DFT results

Ga3P2As [No. 119] was studied in MACE-MPA-0 (machine-learned potential), where its Hill shear modulus equals 41.86 GPa, its E_VRH equals 106.5 GPa, its elastic modulus C11 equals 139.6 GPa, its elastic modulus C12 equals 36.88 GPa, its elastic modulus C13 equals 57.64 GPa and its elastic modulus C33 equals 116.7 GPa.
Within mBJ, GaAlAsSb [No. 25] (-1% uniaxial strain parallel to [100]) is found to have a computed minimum vertical band gap of 0.898 eV.
Within MACE-MPA-0 (machine-learned potential), HgSn2 [No. 225] is found to have an elastic modulus C11 of 36.05 GPa, an elastic modulus C12 of 38.19 GPa and an elastic modulus C44 of -10.90 GPa.
SnSSe [No. 164] ((0001) biaxial strain, ε = +1%) was studied in PBE+D3(BJ), where its relative change in the (0001) interplanar spacing equals -1.061 %.
A sheet of BiInSe3 was studied in PBE+D4, where its computed VBM–CBM gap equals 1.11 eV.
V2TaMoSi4 [No. 25] was studied in SevenNet-l3i5 (machine-learned potential) (remark: doubtful: it relaxed to a cell whose proportions differ from the given one's by over 8%), where its minimum optical phonon frequency ω_min at the Γ point (imaginary modes negative) equals 81.57 cm⁻¹.
Within PET-OMat-S (machine-learned potential), silver aluminium telluride [No. 164] ((0001) biaxial strain, ε = +1.5%) (remark: without LO-TO splitting) is found to have an ω_max(Γ) of 259 cm⁻¹.
Within MS2, stannic oxide [No. 180] (under 4 GPa) is found to have a CBM effective mass of 0.38 mₑ. Experimentally, SnO2 (P42/mnm) at ambient pressure has an electron mass of 0.3 m_e (density-of-states).
Within DFT-PBEsol, SnGe2N4 [No. 74] ((001) biaxial strain, ε = +1%) is found to have an a of 6.070 Å, a lattice parameter b of 6.111 Å, a unit-cell parameter c of 8.433 Å, a ρ_calc of 6.795 g/cm^3, a mean nearest-neighbour (NN) spacing of 1.967 Å and a min. N–1NN distance of 1.897 Å.
Within PBE+D3(BJ), Ti2S3Te [P3m1] (+2% biaxial strain in the (0001) plane) is found to have a relative change in the (0001) interplanar spacing of -1.250 %.
Within DFT-PBE, Hf3CN2 [P-3m1] (-0.8% biaxial strain in the (0001) plane) is found to have an electronic density of states near the Fermi level (within about 0.2 eV) of 0.269 states/eV per atom, a strain energy per atom of 2.787 meV atom⁻¹ and an average in-plane stress (tensile positive) of -4.314 GPa.
Co4InAlB4 [No. 65] was studied in AM05, where its electronic density of states near the Fermi level (within about 0.2 eV) equals 0.572 states/eV per atom.
Within DFT (LDA), Mn2AgAl [No. 123] (non-spin-polarized) (remark: doubtful) is found to have an energy relative to the FM-initialized state of 310.6 meV per Mn atom.
CSi7 [No. 38] was studied in Tersoff (force field), where its atomic volume equals 17.2 Å³/atom.
Within DFT-r2SCAN, Ga7Te10 [R32] is found to have a computed minimum vertical band gap of 1.190 eV.
La2FeTiO6 [P4/mmm] was studied in DFT-r2SCAN (remark: doubtful), where its net magnetic moment μ equals 0.40 μB/atom.